Calculated properties

According to HSE06, interstitial Ti in monoclinic HfO2 [P21/c] (charge -1, spin 1/2, about C1 symmetry, nucleus: Hf with 7 O at 2.10 to 2.30 Å and 1 Ti at 2.51 Å, 2.51 Å from the atom with the most spin) (remark: hardly checked against measurements for such a metal; the orbital term is left out, and may be large; the isotropic part lacks core polarization) has an isotropic ¹⁷⁷Hf hyperfine coupling a of -5.97 MHz and an axial ¹⁷⁷Hf hyperfine coupling b (A∥ = a + 2b) of 3.20 MHz.